First-principles data

According to ωB97M-V/SMD//B3LYP-D4, the aqueous cleavage of the Si-O bond of Si(OH)2-O in the ring Si(OH)2O(Si(OH)2O)3 (a cluster model of SiO2) by water (3 further explicit waters, in pure water, associative path) (remark: this method missed its lab check; the change with temperature is unreliable) has a ΔG‡(80 °C, largest rise from reactants or any earlier minimum) of 84.9 kJ/mol, a log10 of the per-bond transition state theory rate in s⁻¹ at 80 °C in pure H2O of 0.3, a ΔG‡(160 °C, largest rise from reactants or any earlier minimum) of 100.9 kJ/mol and a log10 of the per-bond transition state theory rate in s⁻¹ at 160 °C in pure H2O of 0.8.